Computed values

| formula | symmetry | case | functional | remark | result |
|---|---|---|---|---|---|
| ScAl | #221 | bound He–vacancy pair, with the vacancy on the Sc site,, He adjacent to 8 Al and 6 Sc | RPBE on rescaled r2SCAN geometries | not checked against measurements | binding energy of interstitial He to the vacancy (positive if they attract, without zero-point energy) 1.76 eV; binding energy of interstitial He to the vacancy (positive if they attract, with zero-point energy from r2SCAN) 1.79 eV |
| Ni2Si | #62 | bound He–vacancy pair, with the vacancy on the Ni site,, most stable Ni vacancy site, He with 5 Si and 8 Ni neighbors | r2SCAN | not checked against measurements; includes the vacancy's move to another kind of site | binding energy of interstitial He to the vacancy (positive if they attract, without zero-point energy) 2.94 eV; binding energy of interstitial He to the vacancy (positive if they attract, with zero-point energy) 2.96 eV |